(010)-oriented Bi$_3$TeSe$_3$ surface (space group P2$_1$/m, monoclinic), film 4.0 angstroms in thickness; GGA-PBEsol; mean density of states in a window of roughly ±0.2 eV centred on E$_F$ 0.193 states/eV per atom